DFT results

GaCrTiO₆ (space group No. 102) by r²SCAN+U -> net magnetic moment μ 0.11 μ_B/atom
Cs3Pb2NpS6 (space group C2/m) by r²SCAN+rVV10 -> net magnetic moment μ 0.00 μ_B/atom
EuY₂Cu₂Al₇ (space group No. 166) by r2SCAN meta-GGA -> net magnetic moment μ 0.00 μ_B/atom
Ba₄La₂Cu₆O₁₃ (space group No. 69) by r²SCAN+U -> net magnetic moment μ 0.00 μ_B/atom
NiRhIrO₆ (space group No. 163) by r²SCAN+U -> net magnetic moment μ 0.22 μ_B/atom
YCr₃O₉ (space group No. 1) by r²SCAN+U -> net magnetic moment μ 0.00 μ_B/atom
K₂CoCr₄O₁₄·2H₂O (space group No. 2) by r²SCAN+U -> net magnetic moment μ 0.11 μ_B/atom
K3ScPu2O9 (space group P-3m1) by r2SCAN meta-GGA -> net magnetic moment μ 0.00 μ_B/atom
RbTlPuCl₆ (space group No. 163) by r²SCAN+rVV10 -> net magnetic moment μ 0.44 μ_B/atom
GeMoO₄ (space group No. 109) by r²SCAN+U -> net magnetic moment μ 0.33 μ_B/atom
Ba₆Bi₂PTe (space group No. 14) by r²SCAN+rVV10 -> net magnetic moment μ 0.10 μ_B/atom
La₅V₃O₇Se₆ (space group No. 59) by r2SCAN meta-GGA -> net magnetic moment μ 0.19 μ_B/atom
Cs₃Sc₃NpSe₈ (space group No. 166) by r²SCAN+rVV10 -> net magnetic moment μ 0.00 μ_B/atom
CaCuPdF₆ (space group No. 102) by r2SCAN meta-GGA -> net magnetic moment μ 0.00 μ_B/atom
La₂Ni₃IrSn₄ (space group No. 115) by r2SCAN meta-GGA -> net magnetic moment μ 0.08 μ_B/atom
Y2Al (space group Cmcm) by r2SCAN meta-GGA -> net magnetic moment μ 0.00 μ_B/atom